When CoAl (Pm-3m) is measured, a = 2.854 Å (β). According to PBEsol, B2 CoAl [Pm-3m] has a lattice constant a of 2.822 Å.